crystal  symmetry  system  theory  result
F5 In1 Sn1  Immm  -  r²SCAN  E_form -2.44 eV/atom
Be3 Hg3 S4 Se2  P3m1  -  r²SCAN  density ρ 6.136 g/cc; mean distance to the closest neighbouring atom 2.270 angstrom; lattice parameter a 3.787 angstrom; lattice parameter c 19.93 angstrom; mean bond length between the Be site and its 4 nearest neighbours 2.236 angstrom
Hf3 In1 N1  Pmmm  -  WC  cell volume per atom 17.7 A^3/atom
Lu1 Y4  I4/m  fixed LaY4 cell  r²SCAN  basal-plane ρ_e-ph at 300 K 84.33 uOhm cm; phonon-limited electrical resistivity ρ_c at 300 K 69.28 uOhm cm; electron-phonon coupling constant λ 0.762; electronic MFP λ_e (T = 300 K) 1.740 nm
Al2 N1 P1  Pmn21  +1% isotropic strain within the (001) plane  r²SCAN  lattice parameter a 3.459 angstrom; b-axis length 6.232 angstrom; lattice parameter c 5.503 angstrom; density ρ 2.770 g/cc; mean distance to the closest neighbouring atom 2.025 angstrom; shortest N nearest-neighbour distance 1.923 angstrom
LiBaN  Pnma  -  PET-OMAD-S+D3(BJ) (machine-learned potential)  cell volume per atom 17.2 A^3/atom
Al1 O8 Sc1 Ta2  Imm2  -  HSE  calculated lowest direct bandgap 4.462 eV; directionally averaged hole effective mass (harmonic mean) 1.942 m0; arithmetic mean of the Voigt and Reuss shear moduli 114.8 GPa; Young's modulus E in the Hill approximation 294.3 GPa; Poisson's ratio (Hill) 0.282; longitudinal sound velocity v_l (polycrystalline) 7.329 km s⁻¹
Ag3 Pt1  Pm-3m  +1% isotropic strain within the (111) plane  PET-OMAD-S (machine-learned potential)  cell volume per atom 16.2 A^3/atom